First-principles data

* GeNi2Y (R-3m, rhombohedral): r2SCAN average Bader volume of Y 15.8 Å^3, average Bader volume of Ni 15.9 Å^3, average Bader volume of Ge 18.4 Å^3
* HfSiZn (Pnma, orthorhombic): r2SCAN average Bader volume of Hf 14.6 Å^3, average Bader volume of Zn 14.1 Å^3, average Bader volume of Si 18.8 Å^3
* FeSiSr (P4/nmm, tetragonal): r2SCAN+rVV10 average Bader volume of Sr 25.5 Å^3, average Bader volume of Fe 14.2 Å^3, average Bader volume of Si 32.3 Å^3
* NpO6PdSr (P-31c, trigonal): r2SCAN average Bader volume of Sr 17.7 Å^3, average Bader volume of Pd 11.1 Å^3, average Bader volume of Np 14.2 Å^3, average Bader volume of O 15.2 Å^3
* Ag3Mg2Zn4 (C2/m, monoclinic): r2SCAN average Bader volume of Mg 5.9 Å^3, average Bader volume of Ag 21.5 Å^3, average Bader volume of Zn 17.2 Å^3
* Sr8Bi5Cl (I-4): r2SCAN+rVV10 average Bader volume of Sr 22.5 Å^3, average Bader volume of Bi 57.9 Å^3, average Bader volume of Cl 38.7 Å^3
* CuIn4Pt (P4/mmm, tetragonal): r2SCAN average Bader volume of Pt 25.4 Å^3, average Bader volume of Cu 17.2 Å^3, average Bader volume of In 21.4 Å^3
* SbSnTi6 (Pm-3, cubic): r2SCAN average Bader volume of Ti 14.5 Å^3, average Bader volume of Sn 28.5 Å^3, average Bader volume of Sb 29.3 Å^3
* Ru2Si2Y (I4/mmm, tetragonal): r2SCAN average Bader volume of Y 14.7 Å^3, average Bader volume of Ru 19.8 Å^3, average Bader volume of Si 14.2 Å^3
* Mn10N8Ni (C2/m, monoclinic): r2SCAN average Bader volume of Ni 11.0 Å^3, average Bader volume of Mn 9.8 Å^3, average Bader volume of N 10.2 Å^3
* Pr2PtO4 (Cmce): r2SCAN average Bader volume of Pr 16.9 Å^3, average Bader volume of Pt 20.3 Å^3, average Bader volume of O 12.7 Å^3
* GeSc4Se3 (I4/mmm, tetragonal): r2SCAN average Bader volume of Sc 11.5 Å^3, average Bader volume of Ge 30.9 Å^3, average Bader volume of Se 29.2 Å^3
* ILa2Si2 (Imma, orthorhombic): r2SCAN+rVV10 average Bader volume of La 25.1 Å^3, average Bader volume of Si 24.9 Å^3, average Bader volume of I 46.6 Å^3
* CuLaY2 (P4/mmm, tetragonal): r2SCAN average Bader volume of La 39.1 Å^3, average Bader volume of Y 22.5 Å^3, average Bader volume of Cu 28.6 Å^3
* AlMgZn4 (Immm, orthorhombic): r2SCAN average Bader volume of Mg 6.2 Å^3, average Bader volume of Zn 19.0 Å^3, average Bader volume of Al 14.3 Å^3
* Ga12La4Pd (Im-3m, cubic): r2SCAN average Bader volume of La 21.8 Å^3, average Bader volume of Pd 22.4 Å^3, average Bader volume of Ga 20.2 Å^3